rhombohedral lanthanum aluminate in R-3c, Rh_La; DD-RSH-CAM; luminescence band width at 300 K for capture of an electron by the defect with charge 0 0.87 eV